formula & symmetry & case & functional & remark & result \\
\hline
gaseous LaH3⁺ & - & doublet, rearranged, cation of: lanthanum trihydride & ωB97X-D3(BJ) & - & shortest La–H distance 2.042 angstrom \\
gas-phase ion-pair formation e⁻ + Ru(allyl)2(CO) → Ru(allyl)(CO)⁺ + allyl⁻ + e⁻ & - & - & B2GP-PLYP-D3(BJ)//ωB97X-D3(BJ) & not checked against measurements & thermochemical threshold E_th(0 K) 9.61 eV \\
vacancy-compensated Gd-doped Pca2₁ ZrO2, Gd on 6.25% of cation sites and vacancies on 1.56% of O sites & - & (111) layer under equibiaxial strain of +2%, one Zr30Gd2O63 special quasi-random cell, domain-wall-free switching with interchange of spacer and polar sublayers & HSE06 on r2SCAN+rVV10 geometries & not checked against measurements & polarization switching barrier 10.4 meV per formula unit \\
Hf2PdSb3 & P-4m2 & at the r2SCAN equilibrium geometry & r2SCAN + SOC + Boltzmann transport with a constant mean free path & not checked against measurements & transverse ordinary magnetoresistance Δρ/ρ_0 (three-axis mean, B × mean free path = 100 T·nm) 2.5 %; transverse ordinary magnetoresistance Δρ/ρ_0 (three-axis mean, B × mean free path = 1000 T·nm) 73 %; longitudinal orbital magnetoresistance Δρ/ρ at Bℓ = 100 T nm, averaged over three axes 0.86 %; longitudinal orbital magnetoresistance Δρ/ρ at Bℓ = 1000 T nm, averaged over three axes 10 % \\
adsorbed Mo monomer on TiN(111) precovered with one monolayer of O in the positions of the next N atoms & - & - & r2SCAN+rVV10 & an idealized termination & nearest O neighbor distance in the transition-state geometry of the most favorable hop 2.02 angstrom; vertical distance above the clean surface's outermost atom at the saddle of the minimum-barrier hop 1.35 angstrom; Bader charge at the saddle point of the lowest-barrier hop 1.32 e; Hirshfeld spin moment (absolute value) of the diffusing adatom at the top of the lowest hopping barrier 2.85 μ_B \\
wurtzite AlN alloyed with Zn and Ti at 4.17% and 4.17% of the cation sites, respectively & - & fully relaxed Al44Zn2Ti2N48 supercell, one special quasi-random structure & r2SCAN+rVV10 & this method missed its lab check & ε∞ (E ⊥ c) 4.42; ε_zz^∞ (z ∥ c) 4.67 \\
a-InGaZnO (In:Ga:Zn = 3:1:2) & - & O atom (bonded to 1 In and 2 Ga; 2.78 Å from the defect) at an O vacancy holding one H (charge -1; as H on metal; the missing O was bonded to 2 In and 1 Ga; nearest metals Ga at 1.8 Å, In at 2.2 Å, In at 2.4 Å, Ga at 3.4 Å and Zn at 3.5 Å) & r²SCAN & such values missed their lab check; a learned potential made the glass; it may ionize in a larger cell; metals trap two of the electrons, and in HSE06 such forms are almost never as stable as charge +1 & ¹⁷O C_Q 4.42 MHz; EFG tensor asymmetry 0.25 \\
homogeneous gas-phase protolytic reaction between WOF4 and HCOOH producing WO(HCOO)F3 and HF & - & - & collision-limit rate theory on r2SCAN-D4//ωB97X-D3(BJ) & the same calculation in ωB97M-V missed its lab check on rates; no saddle was found, and the real rate may be far lower & log10 of the upper-bound bimolecular rate constant in cm³/(molecule·s) at 100 °C (high-pressure limit) -13.5; log10 of the upper-bound bimolecular rate constant in cm³/(molecule·s) at 200 °C (high-pressure limit) -12.8; log10 of the upper-bound bimolecular rate constant in cm³/(molecule·s) at 300 °C (high-pressure limit) -12.3; log10 of the upper-bound bimolecular rate constant in cm³/(molecule·s) at 400 °C (high-pressure limit) -11.9 \\
amorphous TiO2 with 4.1 OH per nm² & - & TiCl4 adsorbed on a full inhibitor layer of aniline (bound by aniline + OH* → C6H6N* + H2O; 2.7 per nm²), less one molecule per cell,, 1.46 nm² cell & transition-state theory on rev-vdW-DF2//r2SCAN+rVV10 & not checked against measurements; one patch of a glass that a learned potential made; with estimated vibrations & activation energy of non-dissociative desorption at 250 °C (Arrhenius) 1.66 eV; log10 k_des (k_des in s⁻¹) for desorption of the intact molecule at 150 °C -2.9; log10 k_des (k_des in s⁻¹) for desorption of the intact molecule at 250 °C 0.9; log10 k_des (k_des in s⁻¹) for desorption of the intact molecule at 350 °C 3.4 \\
B2H6/NiAl(110) adsorption system with a bare substrate & - & molecular adsorbate, areal density 1.08 nm⁻² & r2SCAN+rVV10 & partly dissociated, with a bond stretched by over 18%; at best metastable, as a reacted form is lower in r2SCAN+rVV10 & substrate deformation energy E_def,sub 0.40 eV; E(adsorbate in adsorbed geometry) − E(relaxed free adsorbate) 2.11 eV; interaction term of the adsorption energy, with adsorbate and surface in their deformed geometries -2.82 eV; E_c^nl contribution to E_ads -0.24 eV \\
silicon-doped tetragonal-phase Hf0.5Zr0.5O2 (P42/nmc), doping level 6.25% of cation sites & - & on a (001) polar-phase template at 0% epitaxial strain, in its own energetically favored orientation, one Hf15Zr15Si2O64 quasirandom configuration & r2SCAN+rVV10 & the tetragonal cell is distorted, and is tetragonal only on average & effective number of nearest neighbors of O 2.9; average length of bonds to O 2.069 angstrom \\
monoclinic hafnium(IV) oxide & P2$_1$/c & hafnium-site technetium, net spin 2 μB at charge +1 and 3 μB at charge 0 & DD-r2SCAN & such values missed their lab check & luminescence band width at 0 K for capture of an electron by the defect with charge +1 0.61 eV \\
zincblende GaAs & - & Al interstitial defect (Al_i) & DD-RSH-CAM + a hydrogenic model with r2SCAN's band mass & a lower state may be missing; the guest may have taken a host atom's site; spin-orbit coupling matters here, and is left out; this method missed its lab check & (1+/0) defect level above the top of the valence band 1.57 eV; (1+/0) defect level below the bottom of the conduction band 0.00 eV \\
Ge_In with added H near the a-HfO2/a-In3GaZn2O8 interface & - & 3.3 Å deep in a-In3GaZn2O8, measured from interface 1 & HSE06 & one site in one model; its depth differs with its charge & spin-only total magnetic moment of the supercell, charge state +2 0.00 μ_B \\
first transition state in the aqueous cleavage of the Si-O bond of Si(NH2)2(OH)-OSiH3 (a cluster model of silicon oxynitride) by HF2⁻ & - & 3 further explicit waters, etchant at 1 mol/L, associative path; at this point: Si-F forms & ωB97M-V/SMD//B3LYP-D4 & - & Wiberg bond index of the Si–O bond to the leaving group 0.72; charge of the central Si in Knizia's intrinsic atomic orbital scheme 1.87 e; q_IAO(leaving O) -1.02 e; Wiberg bond order (WBO) of the forming silicon–fluorine bond 0.12 \\
Mo(110) surface with a 1/2 ML (2×1) oxygen overlayer in threefold sites & - & C atom (bonded to 3 H and C) of intact adsorbed BuNH2, adsorbed at a surface density of 0.89 × 10¹⁴ per cm² & PBEsol ΔSCF on r2SCAN+rVV10 geometries & its lab check passed, but had no case like this; the hole is probably overscreened in this small cell & C 1s core-level binding energy (CLBE, Fermi-level reference, aligned to one measured peak) 284.68 eV \\
SiO2 & P3_121 & decohesion between adjacent (0001) planes, alpha-quartz lattice, cleavage through a 0.54 Å gap between atomic planes, exposing oxygen on both faces & HSE06 on r2SCAN geometries & not checked against measurements; may depend on the slab's thickness; the slab may have begun to change phase, so it may depend on the thickness & Griffith work of fracture after relaxation in a 1×1 in-plane cell (both fracture surfaces together) 1.036 J/m² \\
amorphous ternary oxide containing indium and gallium in a mole ratio of 1 to 5 & - & O atom (bonded to 3 Ga; 2.79 Å from the defect) at interstitial H (charge -1; as H on metal; nearest metals Ga at 1.6 Å, In at 2.5 Å, Ga at 3.0 Å, Ga at 3.2 Å and Ga at 3.5 Å) & LAK on r2SCAN geometries & such values missed their lab check; a learned potential made the glass; usually not the lowest form at this charge & ¹⁷O C_Q 5.33 MHz \\
Si(100)-(2×1) surface with every surface dimer terminated by one H per atom & - & etch step (*Ge)2(*GeH)SiF + HF(g) → (*Ge)2SiF2 + *GeH2 (HF breaking the Si-Ge dimer bond; Ge in place of three of the site's Si neighbours), 1.18 nm² supercell & transition-state theory on ωB97M-V//r2SCAN+rVV10 & r2SCAN+rVV10 missed its lab check on barriers & base-10 logarithm of the forward rate per unoccupied site in s⁻¹, from the gas at 1 Torr, 25 °C -16.0; base-10 logarithm of the forward rate per unoccupied site in s⁻¹, from the gas at 1 Torr, 250 °C -7.7; base-10 logarithm of the forward rate per unoccupied site in s⁻¹, from the gas at 1 Torr, 600 °C -3.3; log10(k/s⁻¹) from the adsorbed state at 25 °C -11.0; log10(k/s⁻¹) from the adsorbed state at 250 °C -1.0; log10(k/s⁻¹) from the adsorbed state at 600 °C 4.3 \\
CH3CH(CH3)NCHCH3 adsorbed on Ni/Si-terminated NiSi(111) & - & - & detailed balance with unit sticking on rev-vdW-DF2 & this method missed its lab check on binding energies & desorption rate constant at 200 °C, log10(k/s⁻¹) -3.2; desorption rate constant at 300 °C, log10(k/s⁻¹) 0.7; desorption rate constant at 400 °C, log10(k/s⁻¹) 3.4 \\
amorphous ternary oxide containing indium and gallium in a mole ratio of 1 to 2 & - & Ga atom (bonded to 4 O; 3.60 Å from the defect) at an O vacancy holding two H (charge 0; as two H on metals; the missing O was bonded to 4 Ga; nearest metals Ga at 1.6 Å, Ga at 2.1 Å, Ga at 2.3 Å, Ga at 2.3 Å and Ga at 3.2 Å) & LAK on r2SCAN geometries & such values missed their lab check; a learned potential made the glass & ⁷¹Ga quadrupolar coupling constant C_Q 16.0 MHz \\
cubic diamond (C) & - & vacancy–H complex (V_C–H_i), minimum-energy configuration at every charge state & HSEsol & - & minimum principal component of the elastic dipole tensor, charge state -1, Fermi level at the valence band maximum (positive for expansion) 2.8 eV; intermediate principal value of the elastic dipole tensor (positive = expansive) for charge state -1, Fermi level at the VBM 2.8 eV; largest principal value of the elastic dipole tensor in charge state -1 with the Fermi level at the VBM (positive for lattice expansion) 12.1 eV \\
gaseous Ru(CO)3 & - & - & ωB97M-V//ωB97X-D3(BJ) & - & GS spin multiplicity 1 \\
amorphous ternary oxide containing gallium and zinc in a mole ratio of 1 to 5 & - & O atom (bonded to 1 Ga and 3 Zn; 3.48 Å from the defect) at an O vacancy (charge 0; the missing O was bonded to 4 Zn; nearest metals Zn at 1.5 Å, Zn at 1.6 Å, Zn at 2.3 Å, Zn at 2.4 Å and Zn at 3.6 Å) & HSE06 on r2SCAN geometries & such values missed their lab check; a learned potential made the glass & ¹⁷O C_Q 3.72 MHz \\